## Ga₂SeS, iodine substitutional on selenium in a sheet, 1-in-8 replacement
r²SCAN+D4 results
remark: doubtful
E_vac − E_VBM: 4.60 eV